| Formula | System | Theory | Remark | C_Q (e²qQ/h) of ⁷¹Ga [MHz] |
|---|---|---|---|---|
| amorphous ternary oxide containing indium and gallium in a mole ratio of 1 to 5 | Ga atom (bonded to 4 O; 3.98 Å from the defect) at an O vacancy holding one H (charge +1; as H on metal; the missing O was bonded to 1 In and 2 Ga; nearest metals Ga at 1.6 Å, In at 2.3 Å, Ga at 2.7 Å, Ga at 2.9 Å and Ga at 3.2 Å) | LAK on r2SCAN geometries | such values missed their lab check; a learned potential made the glass; includes a lasting rearrangement of the glass | 12.1 |
| amorphous 1:4:1 indium-gallium-zinc oxide | Ga atom (bonded to 4 O; 3.74 Å from the defect) at an O vacancy (charge +2; the missing O was bonded to 2 Ga and 1 Zn; nearest metals Zn at 2.0 Å, Ga at 2.3 Å, Ga at 2.6 Å, In at 3.0 Å and Ga at 3.7 Å) | HSE06 on r2SCAN geometries | such values missed their lab check; a learned potential made the glass; includes a lasting rearrangement of the glass | 27.8 |
| amorphous ternary oxide containing indium and gallium in a mole ratio of 1 to 1 | Ga atom (bonded to 5 O; to 4 O without the defect; 3.33 Å from the defect) at an O vacancy (charge +2; the missing O was bonded to 2 In and 1 Ga; nearest metals In at 2.3 Å, In at 2.4 Å, Ga at 3.3 Å, In at 3.4 Å and In at 3.6 Å) | LAK on r2SCAN geometries | such values missed their lab check; a learned potential made the glass | 28.8 |
| a-InGaZnO4 | Ga atom (bonded to 4 O; to 5 O without the defect; 3.23 Å from the defect) at an O vacancy with one H 2.2 Å away (charge -1; as H on metal; the missing O was bonded to 1 Ga and 2 Zn; the metals nearest to the vacant site are Zn at 1.6 Å, Ga at 1.7 Å, Zn at 1.7 Å, Zn at 2.7 Å and Zn at 3.3 Å) | HSE06 on r2SCAN geometries | such values missed their lab check; a learned potential made the glass; it may ionize in a larger cell; metals trap two of the electrons, and in HSE06 such forms are almost never as stable as charge +1 | -12.9 |